[a mean-field microkinetic model on rev-vdW-DF2 (worse than guessing on published processes)] thermal ALD of Ru on Ru(0001) from Ru(chd)(CO)3, then (CH3)3CNH2, doses: 10 Pa for 2 s then 100 Pa for 10 s, with 5 s purges, chd: 1,3-cyclohexadiene (remark: this model missed its lab check; the model has no sink for the precursor's carbon, so any that stays limits growth; by-products leave only because the model's crowding weakens their binding; unlimited, CVD-like growth from an endless supply of gas, with solid C favoured; not yet steady): net Ru growth per cycle (100 °C) = 0.66 atoms/nm², net Ru growth per cycle (200 °C) = 1.7 atoms/nm²